DFT results

Zn2PtO4 (Cm, monoclinic) by BEEF-vdW → mean atomic volume 12 Å^3/atom
Sc3Ti4WRu4Os4(111) surface (Fm-3m, cubic) by r²SCAN → specific surface energy 2.9 J/m²
Co2Ru2GaAl3 (P4/nmm) by RPBE (remark: on (114)) → zero-charge potential calculated with the RPBE functional -0.14 V, electrochemical double layer capacitance per unit area at the RPBE level 18.3 μF/cm²
As2Te2Se (R-3m, rhombohedral) by HSE06 → calculated min. direct gap 0.94 eV, calculated band gap with SOC 0.65 eV [measured: As2Te2Se (amorphous): optical gap 1.2 eV (absorption gap extrapolated to 0 K)]
Cs3BiO (Cm, monoclinic) by r²SCAN+rVV10 → mass density 5.21 g/cm3, energy relative to competing phases 10 meV per atom, cohesive energy per atom 2.54 eV/atom
CaMgW2O8 (P21/c, monoclinic) by r²SCAN+U ΔSCF, scaled to measurement → Ce³⁺ 4f→5d_1 excitation energy 3.40 eV
AgTiIO6 (P312, trigonal) by r²SCAN → formation enthalpy -1.2 eV/atom
RbAuSe(110) surface (Cmcm, orthorhombic) by r²SCAN+rVV10 (remark: perhaps lowered by a distortion) → specific surface energy 0.3 J/m²
Ti4In2C3 (P-3m1, trigonal) by r²SCAN → magnetic moment 0.0 μB/atom
ThCu4Au (F-43m, cubic) by r²SCAN → formation enthalpy -0.3 eV/atom
Pd5InTe2 (I4/mmm, tetragonal) by r²SCAN → modulus of rigidity 24 GPa, Young's modulus 61 GPa
LaCu4Al(100) surface (Cmmm, orthorhombic) by r²SCAN → electron work function 3.7 eV